{"compound": "monoclinic ZrO2", "space_group": "P2_1/c", "system": "Te on the O site, charge -1, spin 1/2, on the O site with 3 Zr at a mean 2.09 Å, about C1 symmetry", "method": "DFT-HSE06", "total spin population on the O atoms [electrons]": 0.27, "total spin population on the Te atoms [electrons]": 0.01, "total spin population on the Zr atoms [electrons]": 0.72}